DFT results

Task: estimate the r2SCAN+D3(BJ) result for alpha-tetrathiafulvalene (C6H4S4) in P21/c (+1% biaxial strain in the (001) plane) (remark: doubtful).
Answer: electron effective mass 1.39 electron masses

Task: estimate the mBJ result for TaAlCa₂O₆ in No. 225 (with the lattice vectors of Sr₂AlTaO₆).
Answer: electron effective mass 1.00 electron masses

Q: What does DFT-r2SCAN give for ordered Al₂CS₀.₅Se₀.₅ in No. 82?
A: The electron effective mass is 0.32 electron masses.

Task: estimate the r2SCAN+D3(BJ) result for C₁₂H₁₀Br₂CdN₂O₄ in No. 2 (remark: doubtful).
Answer: electron effective mass 6.55 electron masses

Task: estimate the DFT-HSE06 result for ordered Hf₀.₅Ti₀.₅NiSi in No. 160 (-0.5% isotropic strain within the (0001) plane).
Answer: electron effective mass 0.57 electron masses

Task: estimate the vdW-DF3-opt2 result for HfSi₅N₈ in No. 82.
Answer: electron effective mass 0.82 electron masses

Q: What does TM give for CsHg2AlTe4 in I222?
A: The electron effective mass is 0.23 electron masses.

Q: What does PBEsol+D3 give for C₂H₉N₄Te₄P in No. 9?
A: The electron effective mass is 0.91 electron masses.

Task: estimate the DFT-PBEsol result for wurtzite ZnTe in No. 186 (-2.4% isotropic strain within the (101̄0) plane).
Answer: electron effective mass 0.19 electron masses
When unstrained ZnTe (cubic (Td), F-43m) is measured, the electron mass is 0.12 m_e (single crystal).

Task: estimate the DFT-HSE06 result for CaC₂N₂S₂ in No. 15 (remark: doubtful).
Answer: electron effective mass 1.25 electron masses

Task: estimate the DFT-PBEsol result for ordered Sr₀.₅Ca₀.₅PdO₃ in No. 38.
Answer: electron effective mass 1.09 electron masses

Q: What does rev-vdW-DF2 give for TeOI2 in P21/c (at 1 GPa)?
A: The electron effective mass is 0.89 electron masses.

Task: estimate the r2SCAN+rVV10 result for C6Cl4O6Ru2 in C2/m (at 2 GPa).
Answer: electron effective mass 2.27 electron masses

Task: estimate the DFT-r2SCAN result for Sc₂Ba₂O₅ in No. 123 (pressurized to 9 GPa).
Answer: electron effective mass 0.70 electron masses

Task: estimate the DFT (LDA) result for SnBi₂CaO₆ in No. 146.
Answer: electron effective mass 1.13 electron masses

Task: estimate the rVV10 result for C₂₂F₁₄ in No. 14.
Answer: electron effective mass 2.28 electron masses